Within r²SCAN+rVV10, a surface As atom (bonded to 3 Ga, and to In of the adsorbate; 0.2 Å below the adsorbate-free surface's top heavy atom) beside reacted InMe3 (split into C2H6In (on As) and CH3 (on Ga)) on clean GaAs(110) (surface concentration Γ = 0.74 nm⁻²) (remark: other products may be lower) is found to have a shortest bond length As-Ga of 2.42 Å, a longest bond length As-Ga of 2.55 Å and a bond length As-In (to the adsorbate) of 2.64 Å.